First-principles data

With DD-PBE0 on HSE06 geometries, we obtain for a boron atom occupying a germanium lattice site complexed with a vacant silicon site in zinc-blende Si<sub>0.5</sub>Ge<sub>0.5</sub> (F-43m) (an ordered alloy, charge -1, spin 1, about C3v symmetry, nucleus: Si with 4 Ge at 2.40 to 2.41 Å, 6.2 Å from the atom with the most spin, mean of 6 alike) (remark: the ground state is unsure; the isotropic part lacks core polarization) an isotropic hyperfine constant a(²⁹Si) of -5.21 MHz and an anisotropic ²⁹Si hyperfine constant b (A∥ = a + 2b) of -1.19 MHz.
Calculations on a substitutional platinum dopant complexed with a carbon interstitial in silicon (charge -1, spin 1/2, about Cs symmetry, nucleus: Si with 4 Si at 2.30 to 2.36 Å, 3.36 Å from the atom with the most spin, mean of 2 alike) with PBEsol on HSE06 geometries (remark: another electronic state than HSE06's; the isotropic part lacks core polarization) yield an isotropic hyperfine constant a(²⁹Si) of -2.16 MHz and an anisotropic ²⁹Si hyperfine constant b (A∥ = a + 2b) of -2.86 MHz.
Calculations on a phosphorus atom occupying a silicon lattice site complexed with a hydrogen interstitial in beta-silicon nitride (charge -1, spin 1/2, about C1 symmetry, nucleus: Si with 4 N at 1.72 to 1.74 Å, 2.59 Å from the atom with the most spin) with DFT-HSE06 (remark: this charge is never the stable one; the isotropic part lacks core polarization) yield an isotropic hyperfine constant a(²⁹Si) of -15.4 MHz and an anisotropic ²⁹Si hyperfine constant b (A∥ = a + 2b) of -1.62 MHz.
With PBEsol on HSE06 geometries, we obtain for a nitrogen atom occupying a carbon lattice site complexed with an oxygen interstitial in 4H-silicon carbide (4H polytype, charge 0, spin 1/2, on the quasi-cubic site of C, about Cs symmetry, nucleus: Si with 1 N at 1.81 Å and 3 C at 1.87 Å, 2.73 Å from the atom with the most spin) (remark: this charge is never the stable one; rough, as it's sensitive to the k-mesh; the isotropic part lacks core polarization) an isotropic hyperfine constant a(²⁹Si) of -13.2 MHz and an anisotropic ²⁹Si hyperfine constant b (A∥ = a + 2b) of -3.01 MHz.
With PBEsol on HSE06 geometries, we obtain for a boron atom occupying a silicon lattice site in sinoite (disilicon dinitride oxide) (charge +1, spin 1, about C1 symmetry, nucleus: Si with 1 O at 1.61 Å and 3 N at 1.70 to 1.82 Å, 3.4 Å from the atom with the most spin, mean of 2 alike) (remark: the isotropic part lacks core polarization) an isotropic hyperfine constant a(²⁹Si) of 9.25 MHz and an anisotropic ²⁹Si hyperfine constant b (A∥ = a + 2b) of -0.15 MHz.
Calculations on a fluorine atom occupying an oxygen lattice site complexed with a vacant oxygen site in α-quartz silica (charge 0, spin 1/2, about C1 symmetry, nucleus: Si with 3 O at 1.62 to 1.63 Å and 1 Si at 2.40 Å, 2.4 Å from the atom with the most spin) with PBEsol on HSE06 geometries (remark: the isotropic part lacks core polarization) yield an isotropic hyperfine constant a(²⁹Si) of -247 MHz and an anisotropic ²⁹Si hyperfine constant b (A∥ = a + 2b) of -11.4 MHz.